First-principles data

Mg2InSn (Cmmm)
functional: PET-OMat-S (machine-learned potential)
shear modulus (Hill average): 11.46 GPa
Young's modulus (Hill average): 31.59 GPa
highest zone-centre vibration of the computed cell: 204.3 cm⁻¹
energy of mixing from In3Sn and Mg3Sn in the Cmmm structure: -67.88 meV/atom

GaBiSb6Se4Te8, sheet
functional: PBE
remark: doubtful: it includes the strain energy of another functional's geometry
formation energy: -0.18 eV/atom

TeSe (C2), (100) surface, 11.0 Å film
functional: PBE
electron affinity: 4.69 eV

CoPt3Pd8Ni4 (R3m)
functional: EAM (force field)
shear modulus (Hill average): 57.58 GPa
Young's modulus (Hill average): 157.8 GPa
elastic constant C11: 300.0 GPa
elastic constant C12: 166.6 GPa
elastic constant C13: 149.0 GPa
elastic constant C33: 294.2 GPa

CdHg3Se2Te2 (Cmm2)
functional: LDA
shear modulus (Hill average): 14.17 GPa
Young's modulus (Hill average): 38.87 GPa
Poisson's ratio (Hill average): 0.372
longitudinal speed of sound in a polycrystal: 3.027 km/s
transverse speed of sound in a polycrystal: 1.367 km/s
elastic Debye temperature: 146.3 K

scandium vanadium boride ScVB₂ (No. 11)
functional: PET-OMat-S (machine-learned potential)
bulk modulus: 166 GPa

Nb-Ru-Al compound NbRu₂Al (No. 225)
functional: PBE
formation energy: -0.64 eV/atom

Mn-Co-Ni compound Mn₂CoNi (No. 123), (1 1 0) slab, 8.1 Å thick
functional: PBEsol
remark: doubtful
density of states within about 0.2 eV of the Fermi level: 1.139 states/eV per atom

Ba2SrCo3O6 (C2)
functional: r2SCAN
remark: doubtful: it includes the strain energy of another functional's geometry
formation energy: -1.93 eV/atom

O4 Si1 Ti1 (1 1 0) (No. 44), 9.7 Å thick
functional: HSE06
electron affinity: 5.07 eV

Cu1 La1 O1 S1 (No. 129), neutral H at an interstitial site, 32-atom simulation cell, +1% equibiaxial strain parallel to (001)
functional: PBEsol
largest shift of a host atom: 0.352 Å

Ca3MgF8 (Pm-3m)
functional: LDA
remark: doubtful: the cell and its end members may not have kept one structure
energy of mixing from CaF2 and MgF2 in the Fm-3m structure: 26.80 meV/atom